{"compound": "AgInBi2", "space_group": "Immm", "method": "PBE", "longest distance from Bi to its first shell of neighbours [Å]": 3.541}
{"compound": "CuBiSCl2", "space_group": "Cmcm", "system": "+2% uniaxial strain along [100]", "method": "PBE+D3(BJ)", "longest distance from Bi to its first shell of neighbours [Å]": 3.131, "mean transverse strain [%]": -0.763}